Crystal	Case	Functional	Remark	Thermodynamic transition level ε(+3/+1) relative to the valence band maximum of amorphous In2O3 [eV]
Sn_In point defect close to the interface of amorphous HfO2 on amorphous In2O3	distance from interface 1 into the amorphous In2O3: 3.0 Å	HISS	one site in one model; includes a wider rearrangement of the stack; the same calculation in HSE06 missed its lab check	1.60